{"formula": "erlichmanite (OsS2)", "xc": "derived from our DFT code (r²SCAN) and from the RPA on formation and cohesion (on r²SCAN's orbitals)", "random-phase approximation energy of formation relative to the DFT value [eV/atom]": 0.046}
{"formula": "Ni3P-type Ta3Ge", "xc": "derived from our DFT code (r²SCAN) and from the RPA on formation and cohesion (on r²SCAN's orbitals)", "random-phase approximation energy of formation relative to the DFT value [eV/atom]": 0.00}
{"formula": "PdTe5", "sg": "P2/m", "xc": "derived from our DFT code (r²SCAN) and from the RPA on formation and cohesion (on r²SCAN's orbitals)", "random-phase approximation energy of formation relative to the DFT value [eV/atom]": 0.013}
{"formula": "SnGe7", "sg": "P-43m", "xc": "derived from VASP (r²SCAN) and from the RPA on formation and cohesion (on r²SCAN's orbitals)", "random-phase approximation energy of formation relative to the DFT value [eV/atom]": -0.001}
{"formula": "TiPdGe", "sg": "Pnma", "xc": "derived from our DFT code (r²SCAN) and from the RPA on formation and cohesion (on r²SCAN's orbitals)", "random-phase approximation energy of formation relative to the DFT value [eV/atom]": -0.005}
{"formula": "Hf2S", "sg": "P63/mmc", "xc": "derived from ABINIT (r²SCAN) and from the RPA on formation and cohesion (on r²SCAN's orbitals)", "random-phase approximation energy of formation relative to the DFT value [eV/atom]": 0.055}
{"formula": "MnP-type PtGe", "xc": "derived from our DFT code (r²SCAN) and from the RPA on formation and cohesion (on r²SCAN's orbitals)", "random-phase approximation energy of formation relative to the DFT value [eV/atom]": 0.021}
{"formula": "LiCaAs", "sg": "Pnma", "xc": "derived from VASP (r²SCAN) and from the RPA on formation and cohesion (on r²SCAN's orbitals)", "random-phase approximation energy of formation relative to the DFT value [eV/atom]": 0.055}
{"formula": "Bi6MoO12", "sg": "R-3", "xc": "derived from our DFT code (r²SCAN) and from the RPA on formation and cohesion (on r²SCAN's orbitals)", "random-phase approximation energy of formation relative to the DFT value [eV/atom]": 0.026}
{"formula": "Cu2AlBSe4", "sg": "I-4", "xc": "derived from our DFT code (r²SCAN) and from the RPA on formation and cohesion (on r²SCAN's orbitals)", "random-phase approximation energy of formation relative to the DFT value [eV/atom]": -0.09}
{"formula": "Ag2CuPS4", "sg": "I-4", "xc": "derived from our DFT code (r²SCAN) and from the RPA on formation and cohesion (on r²SCAN's orbitals)", "random-phase approximation energy of formation relative to the DFT value [eV/atom]": 0.015}
{"formula": "Ca2Ir2Ge", "sg": "Immm", "xc": "derived from our DFT code (r²SCAN) and from the RPA on formation and cohesion (on r²SCAN's orbitals)", "random-phase approximation energy of formation relative to the DFT value [eV/atom]": 0.11}
{"formula": "spinel ZnGa2O4", "sg": "Fd-3m", "xc": "derived from our DFT code (r²SCAN) and from the RPA on formation and cohesion (on r²SCAN's orbitals)", "random-phase approximation energy of formation relative to the DFT value [eV/atom]": -0.068}
{"formula": "BaMg2S3", "sg": "Cmcm", "xc": "derived from ABINIT (r²SCAN) and from the RPA on formation and cohesion (on r²SCAN's orbitals)", "random-phase approximation energy of formation relative to the DFT value [eV/atom]": -0.04}
{"formula": "AlB2", "sg": "P6/mmm", "xc": "derived from ABINIT (r²SCAN) and from the RPA on formation and cohesion (on r²SCAN's orbitals)", "random-phase approximation energy of formation relative to the DFT value [eV/atom]": -0.014}
{"formula": "α-Al2O3", "xc": "derived from VASP (r²SCAN) and from the RPA on formation and cohesion (on r²SCAN's orbitals)", "random-phase approximation energy of formation relative to the DFT value [eV/atom]": -0.084}
{"formula": "Li6Nb2O7", "sg": "P-1", "xc": "derived from VASP (r²SCAN) and from the RPA on formation and cohesion (on r²SCAN's orbitals)", "random-phase approximation energy of formation relative to the DFT value [eV/atom]": 0.023}
{"formula": "Sc2Mg2Ni", "sg": "I4/mmm", "xc": "derived from VASP (r²SCAN) and from the RPA on formation and cohesion (on r²SCAN's orbitals)", "random-phase approximation energy of formation relative to the DFT value [eV/atom]": -0.006}
{"formula": "SrLaTe2", "sg": "R-3m", "xc": "derived from our DFT code (r²SCAN) and from the RPA on formation and cohesion (on r²SCAN's orbitals)", "random-phase approximation energy of formation relative to the DFT value [eV/atom]": 0.106}
{"formula": "Rb2LiPS4", "sg": "Fddd", "xc": "derived from our DFT code (r²SCAN) and from the RPA on formation and cohesion (on r²SCAN's orbitals)", "random-phase approximation energy of formation relative to the DFT value [eV/atom]": -0.004}
{"formula": "HfO2", "sg": "P42/nmc", "xc": "derived from our DFT code (r²SCAN) and from the RPA on formation and cohesion (on r²SCAN's orbitals)", "random-phase approximation energy of formation relative to the DFT value [eV/atom]": 0.024}
{"formula": "CsRu2As2", "sg": "I4/mmm", "xc": "derived from VASP (r²SCAN) and from the RPA on formation and cohesion (on r²SCAN's orbitals)", "random-phase approximation energy of formation relative to the DFT value [eV/atom]": 0.08}
{"formula": "Sc3Pd4Sn", "sg": "Im-3m", "xc": "derived from VASP (r²SCAN) and from the RPA on formation and cohesion (on r²SCAN's orbitals)", "random-phase approximation energy of formation relative to the DFT value [eV/atom]": -0.022}
{"formula": "tetragonal LaC2", "xc": "derived from our DFT code (r²SCAN) and from the RPA on formation and cohesion (on r²SCAN's orbitals)", "random-phase approximation energy of formation relative to the DFT value [eV/atom]": 0.042}